r2SCAN+rVV10//rev-vdW-DF2 run on reaction Mo((CH3)3CN)2(C2H5)Cl* → Mo((CH3)3CN)2Cl* + C2H5* on Mo(110) (remark: the same calculation in rev-vdW-DF2 missed its lab check; a bond is so stretched that an adsorbate may be little more than its pieces; an earlier saddle may be higher) finished: activation energy from the adsorbed reactant = 0.18 eV
RPBE//rev-vdW-DF2 run on the reaction RuH(PF3)* → RuH* + PF3* on Ru(0001) (remark: a bond is so stretched that an adsorbate may be little more than its pieces; a ligand is bound by another atom than usual; the barrier may be far too high, as the path may not begin at the reactant's lowest pose; the path may not begin at the reactant's pose; the saddle is mainly another motion than the bond's breaking) finished: activation energy from the adsorbed reactant = 0.46 eV